Q: What does PBE+D3 give for La5N4Sb (C2/m, No. 12)?
A: The DOS within ~0.2 eV of E_F is 0.170 states/eV per atom.

Task: estimate the PBE result for PbRhAs2 (R3m, No. 160) (P = 4 GPa) (remark: doubtful: it relaxed to a cell whose proportions differ from the given one's by over 8%).
Answer: DOS within ~0.2 eV of E_F 0.604 states/eV per atom